DFT results

Compound	Space group	Case	Functional	net magnetization [μB/atom]
sarcopside-type Ni3P2O8	-	at 9 GPa	LDA+U	0.46
MoVS4	P-6m2	-2.4% biaxial strain in the (0001) plane	optB88-vdW	0.10